First-principles data

crystal & space group & method & remark & alloy formation enthalpy from the Pnma parent compounds SrZrO$_{3}$ and CaZrO$_{3}$ [meV/atom] \\
\hline
Zr$_{4}$Ca$_{3}$SrO$_{12}$ & Pm, monoclinic & MS0 & doubtful: it includes the strain energy of another functional's geometry & 6.380 \\